First-principles data

[PBEsol] LaNiO4 (P-1), -2% uniaxial strain along [001]: longest distance from La to its first shell of neighbours = 2.552 Å, mean transverse strain = 0.749 %